Calculated properties

In$_3$Se$_2$S [#156] by r2SCAN+D3(BJ) -> E$_{form}$ -0.69 eV per atom
TiPt$_2$S$_6$ [#162] by rev-vdW-DF2 -> E$_{form}$ -0.73 eV per atom
Sc$_2$Se$_2$S [#160] by r2SCAN+rVV10 -> E$_{form}$ -2.00 eV per atom
Ti2Ni [I4/mcm] by SCAN (remark: doubtful: it includes the strain energy of another functional's geometry) -> E$_{form}$ -0.32 eV per atom [experimental value: Ti2Ni (cubic, Fd-3m): formation enthalpy = -80.8 kJ/mol (298 K)]